formula	symmetry	functional	remark	E_f [eV per atom]
Sr2MgCd3In2Sn2	C2	vdW-DF-cx	doubtful: it includes the strain energy of another functional's geometry	-0.39
YBi3O4Se2	Amm2	mBEEF	-	-1.55
TaTi2W2Mo	Amm2	PET-OMAD-S (machine-learned potential)	-	-0.05
Zr3Ti6CN2	C2/m	vdW-DF3-opt2	doubtful: it includes the strain energy of another functional's geometry	-0.90